Simulation summary

At the r2SCAN level, B2 AlNi shows a ratio of absorption cross-section to particle volume for a small sphere suspended in water at wavelengths of 400 to 700 nm of 19 μm²/μm³ and a ratio of absorption cross-section to particle volume for a small sphere suspended in water at wavelengths of 700 to 1350 nm of 11 μm²/μm³.

At the r2SCAN level, Pd<sub>2</sub>YLaAs<sub>2</sub> (P-3m1, no. 164) shows a ratio of absorption cross-section to particle volume for a small sphere suspended in water at wavelengths of 400 to 700 nm of 13 μm²/μm³ and a ratio of absorption cross-section to particle volume for a small sphere suspended in water at wavelengths of 700 to 1350 nm of 2.2 μm²/μm³.